r2SCAN+rVV10 predicts that the reaction O-H* + Hf(MeCp)2Me(OMe) → O-Hf(MeCp)2(OMe)* + CH4 (Hf(MeCp)2Me(OMe) = methoxo(methyl)bis(methylcyclopentadienyl)hafnium) on methylated a-SiO2 (SiOCH model) with 2.8 Si-CH3 and 1.4 OH per nm² (in-plane cell area 1.45 nm²) (remark: one patch of a glass that a learned potential made; the slab may have a lower form) has a H-C distance at the transition state (a bond that the reaction forms) of 1.49 Å, a Hf-O distance at the transition state (a bond that the reaction forms) of 2.50 Å, a O-H distance at the transition state (a bond that the reaction breaks) of 1.12 Å, a Hf-C distance at the transition state (a bond that the reaction breaks) of 2.43 Å and a lower bound on the transition state's imaginary frequency of 534 cm-1.